First-principles data

Crystal & Space group & Case & Functional & Remark & Nitrogen-14 hyperfine interaction tensor eigenvalue closest to zero [MHz] & ¹⁴N principal hyperfine coupling constant (middle by magnitude) [MHz] & Principal ¹⁴N hyperfine coupling constant of largest magnitude [MHz] & Core spin-polarisation contribution to the ¹⁴N Fermi contact term [MHz] \\
\hline
beta-silicon nitride & P6$_{3}$/m & complex formed by a hydrogen interstitial defect and titanium on the silicon site ($\mathrm{H_{i}}$–$\mathrm{Ti_{Si}}$), charge -2, spin 1/2, about Cs symmetry, nucleus: N with 2 Si at 1.67 Å and 1 Ti at 1.93 Å, 1.93 Å from the atom with the most spin & HSE06 & - & -2.94 & -3.37 & -4.17 & 0.85 \\
gallium(III) nitride (GaN) & - & tungsten interstitial defect ($\mathrm{W_{i}}$), charge +3, spin 1/2, about Cs symmetry, nucleus: N with 4 Ga at 1.94 to 2.08 Å and 1 W at 2.48 Å, 2.48 Å from the atom with the most spin & HSE06 & - & -4.58 & -6.74 & -10.1 & 0.94 \\
Si2N2O & Cmc21 & O on N's site next to a vacancy of Si, charge -2, spin 1/2, about C1 symmetry, nucleus: N with 2 Si at 1.63 to 1.64 Å, 2.93 Å from the atom with the most spin & HSE06 & - & 16.5 & 16.6 & 25.0 & -2.43 \\
aluminum nitride (AlN) & - & nitrogen self-interstitial ($\mathrm{N_{i}}$), charge +2, spin 1/2, about C1 symmetry, nucleus: N with 1 N at 1.19 Å and 2 Al at 1.95 to 1.99 Å, part of the defect, 1.19 Å from the atom with the most spin & HSE06 & - & -14.7 & -18.3 & 35.6 & -15.1 \\
cubic indium sesquioxide & - & nitrogen interstitial defect ($\mathrm{N_{i}}$), charge 0, spin 1/2, about C1 symmetry, nucleus: N with 1 O at 1.34 Å and 3 In at 2.13 to 2.40 Å, part of the defect and with the most spin & HSE06 & - & -8.79 & -11.1 & 74.8 & -27.9 \\
low quartz (silicon dioxide) & - & complex formed by nitrogen on the oxygen site and nitrogen on the oxygen site ($\mathrm{N_{O}}$–$\mathrm{N_{O}}$), charge -1, spin 1/2, about C1 symmetry, nucleus: N with 2 Si at 1.63 to 1.64 Å, part of the defect, 2.68 Å from the atom with the most spin & HSE06 & HSE06, which gave the structure, may spread the hole too far & -10.3 & -11.0 & 43.8 & -18.2 \\
BN & F-43m & interstitial N, charge 0, spin 1/2, about D2 symmetry, nucleus: N with 4 B at 1.53 to 1.58 Å, 2.24 Å from the atom with the most spin, mean of 4 alike & HSE06 & - & 8.95 & 9.01 & 15.6 & -1.81 \\
monoclinic IGZO (InGaZnO$_{4}$) & P2/m & complex formed by nitrogen on the oxygen site and lithium on the zinc site ($\mathrm{N_{O}}$–$\mathrm{Li_{Zn}}$), Ga and Zn ordered in rows, charge +1, spin 1/2, on the O site with 2 Ga and 2 Zn at a mean 2.03 Å, about C1 symmetry, nucleus: N with 1 O at 1.35 Å and 2 Ga at 1.90 to 2.10 Å, part of the defect and with the most spin & HSE06 & this charge is never the stable one & -5.88 & -7.71 & 75.5 & -27.0 \\
zinc(II) oxide (ZnO) & - & complex formed by nitrogen on the oxygen site and copper on the zinc site ($\mathrm{N_{O}}$–$\mathrm{Cu_{Zn}}$), charge +2, spin 1, about Cs symmetry, nucleus: N with 1 O at 1.36 Å, 1 Cu at 1.87 Å and 1 Zn at 2.13 Å, part of the defect and with the most spin & HSE06 & - & 4.34 & 29.0 & 65.3 & -27.4 \\